{"formula": "In-Ga-Zn oxide (amorphous, 2:1:1 metal atomic ratio)", "case": "Ga atom (with a share of the trapped electrons; neighbours O at 1.86 and 1.90 Å; H at 1.99 Å; nearest metal Ga at 2.48 Å; 1.99 Å from the defect) at an O vacancy holding one H (charge -1; as H on metal; the missing O was bonded to 1 In, 1 Ga and 1 Zn; nearest metals Zn at 1.9 Å, In at 2.2 Å, Ga at 2.4 Å, Ga at 3.0 Å and Ga at 3.4 Å)", "xc": "r²SCAN ΔSCF", "remark": "not checked against measurements; a learned potential made the glass; metals trap two of the electrons, and in HSE06 such forms are almost never as stable as charge +1; includes a lasting rearrangement of the glass; without the cell's charged background, about 0.2 eV higher per unit of positive charge", "core-electron binding energy shift ΔCEBE of Ga 2p from the Ga mean in the defect-free film [eV]": 0.02}
{"formula": "HfO2 on In2O3 (both amorphous)", "case": "Hf atom (bonded to 7 O at 2.10 to 2.23 Å; 6.0 Å into the amorphous HfO2 from the interface) in a stack", "xc": "r²SCAN ΔSCF on HSE06 geometries", "remark": "atoms' shifts narrowly missed their lab check; one small model of the interface; the frozen core made Hf's shifts 21% too large in test molecules", "E_B − ⟨E_B⟩ for Hf 4f (average taken inside the amorphous HfO2) [eV]": -0.07}
{"formula": "free pair of neutral helium and fluorine atoms", "case": "μ < 0 if F is δ−, lowest-energy electronic solution found", "xc": "scalar-relativistic r²SCAN", "μ at 0.25 Å separation [D]": 3.47, "μ at 0.3 Å separation [D]": 3.37, "μ at 0.35 Å separation [D]": 3.26, "μ at 0.4 Å separation [D]": 3.16, "μ at 0.45 Å separation [D]": 3.08, "μ at 0.5 Å separation [D]": 3.00}
{"formula": "non-crystalline SiO2 with 4.1 surface OH groups per square nanometer", "case": "reaction Ru(PhEt)(Et-chd) → Ru(PhEt)* + Et-chd (with further changes of bonds; Ru(PhEt)(Et-chd) = (1-ethyl-1,4-cyclohexadiene)(ethylbenzene)ruthenium), 1.45 nm² slab cell, gas phase at 10 Pa", "xc": "transition-state theory on rev-vdW-DF2//r²SCAN+rVV10", "remark": "this method missed its lab check on sticking probabilities; a higher saddle may lie on the way; a lower path may exist; one patch of a glass that a learned potential made; other bonds change too; the adsorbed and transition states count from slightly different forms of the surface; the products lie above the transition state; the slab has a lower form", "Arrhenius activation energy of the reaction from the adsorbed state at 250 °C [eV]": 1.40, "lg(k/s⁻¹) for the reaction starting from the adsorbed state, 250 °C": -0.8}
{"formula": "gaseous HfCl2(SMe)", "case": "name: dichloro(methanethiolato)hafnium", "xc": "ωB97M-V//ωB97X-D3(BJ)", "remark": "not checked against measurements", "adiabatic ionization potential with rearrangement of the cation [eV]": 7.16}
{"formula": "gas-phase dissociative ionization e⁻ + IrMeF3 → IrMeF2 + F⁺ + 2 e⁻", "xc": "PBE0-D3(BJ)//ωB97X-D3(BJ)", "remark": "not checked against measurements; a ground state's spin is unsure", "minimum energy thermochemically required for the reaction at 0 K [eV]": 20.20}
{"formula": "Ti5Si3", "sg": "P63/mcm", "case": "Si vacancy", "xc": "r²SCAN", "relaxation volume V_rel calculated with a supercell of 144 lattice sites [Å3]": -4.1}
{"formula": "non-crystalline Al2O3 with 7.2 surface OH groups per square nanometer", "case": "reaction Mo(cht)(CO)3 → Mo(cht)(CO)2* + CO (Mo(cht)(CO)3 = tricarbonyl(cycloheptatriene)molybdenum) at a full inhibitor layer of bis(dimethylamino)dimethylsilane (bound by SiMe2(NMe2)2 + H* → SiC4H12N* + C2H7N; 1.8 per nm²), in-plane cell area 1.11 nm²", "xc": "HSE06-D3(BJ)//r²SCAN+rVV10", "remark": "not checked against measurements; from a constrained structure, not a true saddle; one patch of a glass that a learned potential made; the constraint may raise the top; the slab has a lower form", "transition-state energy relative to the separated reactants [eV]": 1.75, "activation barrier from the adsorbed state [eV]": 2.47, "increase in TS energy caused by the inhibitor, relative to the uninhibited surface, each at its best site [eV]": 1.49}
{"formula": "free pair of neutral strontium and lanthanum atoms", "case": "lowest-energy state found, with respect to the isolated atoms", "xc": "scalar-relativistic CCSD(T)", "remark": "not checked against measurements; less sure, as one determinant describes the pair poorly", "E_int at R = 0.5 Å [eV]": 3005.8, "E_int at R = 2.4 Å [eV]": 2.157, "E_int at R = 2.6 Å [eV]": 1.208, "E_int at R = 2.8 Å [eV]": 0.683, "E_int at R = 3 Å [eV]": 0.334}
{"formula": "decomposition of surface-bound Mo(OH)Cl4 to surface-bound MoCl4 and OH on silicon-terminated tetragonal MoSi2(112)", "xc": "rev-vdW-DF2", "remark": "this method puts whole depositions too far uphill", "reaction energy for separately adsorbed reactants and products [eV]": -0.25}
{"formula": "the gas-phase reaction SeEt2 + H2O → SeEt(OH) + C2H6", "xc": "CCSD(T)//PBE0-D3(BJ)", "remark": "not checked against measurements; the barrier from the reactants' complex may be much higher", "H_TS − ΣH(separated reactants) at 298 K, one step [kJ/mol]": 363.0}
{"formula": "low-density a-InGaZnO4 model with ρ = 5.24 g·cm⁻³", "case": "metal with a share of the trapped electrons at an O vacancy holding one H (charge -1; with two electrons trapped on metals)", "xc": "LAK on r²SCAN geometries", "remark": "such values missed their lab check; a learned potential made the glass; some sites may ionize in a larger cell; most sites are probably less stable than at charge +1", "⁶⁷Zn QCC magnitude (C_Q), avg. of 8 sites where the metal is Zn [MHz]": 22.9, "minimum magnitude of the ⁶⁷Zn quadrupolar coupling constant C_Q over 8 sites where that atom is Zn [MHz]": 9.1, "8-site maximum of the magnitude of C_Q = eQV_zz/h for Zn-67 where the atom in question is Zn [MHz]": 47.0, "1σ width of the distribution of zinc-67 quadrupolar coupling (C_Q) magnitudes over 8 Zn sites [MHz]": 13.1, "magnitude of the ⁷¹Ga quadrupole coupling constant C_Q, averaged over 7 sites where the metal is Ga [MHz]": 23.0, "minimum absolute ⁷¹Ga quadrupolar coupling constant C_Q among 7 sites where that atom is Ga [MHz]": 8.6}
{"formula": "a single W adatom on Ru(0001) with Ni in a quarter of its top layer", "xc": "RPBE", "remark": "the same calculation in r2SCAN+rVV10 missed its lab check on metal adatoms; the added element's arrangement is assumed", "E_ad, free-atom reference (negative for exothermic adsorption) [eV]": -6.356}
{"formula": "gaseous B(NH2)3", "case": "name: triaminoborane", "xc": "PBE0-D3(BJ)//ωB97X-D3(BJ)", "remark": "not checked against measurements", "IP_ad [eV]": 8.73}
{"formula": "zinc-blende AlAs", "sg": "F-43m", "case": "O on As's site, charge +1, O relaxed off the site, no free-carrier scattering, 1e20 defects/cm³, 300 K, relaxation-time approximation", "xc": "PBEsol (partly with r²SCAN force constants) + T-matrix and Boltzmann transport", "remark": "the same calculation in r2SCAN missed its lab check on dopants that give free carriers; the defect's scattering is probably a little low", "frequency at which the cumulative κ_L reaches 50% of its total [THz]": 1.4, "MFP at the 50% point of the phonon thermal conductivity accumulation function [nm]": 340}
{"formula": "regular In-O bond near the a-Al2O3/a-InGaZnO4 interface", "case": "2.0 Å into the amorphous InGaZnO4 from interface 1, total charge 0, reaction: In-O + NH3 → In-NH2 + H-O", "xc": "r²SCAN+rVV10", "remark": "one path at one site in one model; the bonds that change differ from those named; an end point may not be fully relaxed; more than one step, with one saddle converged; the path dips below its end; not checked against measurements", "E_TS − E_FS [eV]": 0.63}